| crystal | system | method | remark | std dev of initial-state ΔBE(Ga 1s) over atomic sites [eV] | lowest Ga 1s binding energy relative to the mean over Ga atoms (initial state) [eV] | max. initial-state Ga 1s BE shift (vs. the mean of these Ga atoms) [eV] |
|---|---|---|---|---|---|---|
| amorphous InGaZnO4 of low density (5.53 g/cm³) | 24 Ga atoms, defect-free, quenched sample 2 | r2SCAN meta-GGA | not checked against measurements; a learned potential made the glass | 0.24 | -0.64 | 0.54 |